First-principles data

Crystal	Symmetry	Case	Functional	Mean lattice thermal conductivity in grains of 20 nm at 300 K by the Boltzmann equation in HSE06, with one element's mass changed [W/(m K)]
tetragonal Ag1 Al1 Cd2 S4	No. 121	temperature: 300, grain: 20, mass of: Cd, mass: 200.6	Boltzmann equation in the hybrid HSE06, with Cd's mass set to 200.6	0.77